First-principles data

GaP (gallium phosphide), Hg on the Ga site (HgGa), charge 0, spin 1/2, about Cs symmetry, nucleus: P with 4 Ga at 2.35 to 2.37 Å, 3.76 Å from the atom with the most spin
functional: DD-PBE0 on HSE06 geometries
remark: probably depends on the cell's size; sensitive to the k-mesh; the isotropic part lacks core polarization
³¹P Fermi contact hyperfine constant: 8.55 MHz
³¹P anisotropic hyperfine coupling constant b (A∥ = a + 2b): 11.4 MHz